Task: estimate the r2SCAN+rVV10 result for a top Al atom (originally bonded to 3 F and 3 O) carrying 3 OCH3 (the surface has 3 F fewer) on α-Al2O3(0001) slab with a fluorinated surface holding 10.2 F per nm² (restructured surface, 1.37 nm² supercell) (remark: the surface has many rebuilt forms, and lower ones may exist).
Answer: outward displacement of the Al atom 0.08 Å